crystal  space group  theory  result
Ca8Mg2Ni  C2/m  r2SCAN  shortest Ca–Ni bond length 2.77 Å; closest Ca–Ca contact distance 3.35 Å; shortest Ca–Mg bond length 3.39 Å
Ge1 Ni5  Cmme  r2SCAN  second-order elastic constant C11 355 GPa; second-order elastic constant C12 173 GPa; second-order elastic constant C13 113 GPa; second-order elastic constant C22 266 GPa; second-order elastic constant C23 190 GPa; second-order elastic constant C33 324 GPa
Al2 Nb1 V2  C2/m  r2SCAN  magnitude of the V quadrupole coupling constant 1.26 MHz; highest V NQR frequency 0.262 MHz; electric field gradient (EFG) Vzz at aluminum nuclei -2.60 ×10²¹ V/m²; asymmetry parameter of the electric field gradient at Al 0.05; magnitude of the Al quadrupole coupling constant 9.23 MHz; highest Al NQR frequency 2.77 MHz
La3 N3 Ni2 Si2  I4/mmm  r2SCAN  CIE L* 60; redness (a*) -4; b* value -6; CIELAB chroma 7
SrSi2  P4332  r2SCAN  second-order elastic constant C11 91.5 GPa; second-order elastic constant C12 49.2 GPa; second-order elastic constant C44 49.0 GPa
Al5 Ir1 Pd1 Sr1  Imm2  r2SCAN  width of the energy range where the principal components of Re ε differ in sign 0.00 eV; absorptive part ε2 of the interband dielectric function averaged from 800 to 2500 nm 37
Au1 Br6 Mn1 Tl2  P1  r2SCAN+U+rVV10  mean atomic spin moment of manganese including its induced spin density 4 Bohr magnetons
As (arsenic)  P-3m1  r2SCAN+rVV10  As 4s orbital occupancy per atom 1.8; occupied As 4s band center relative to the Fermi level -11.17 eV; As 4p orbital occupancy per atom 3.2; occupied As 4p band center relative to the Fermi level -4.12 eV